{"compound": "V6RhAs", "space_group": "Pm-3", "method": "r2SCAN meta-GGA", "n(As 4p) per atom summed over filled states": 3.8, "mean energy of the filled arsenic 4p states measured from the Fermi level [eV]": -5.13}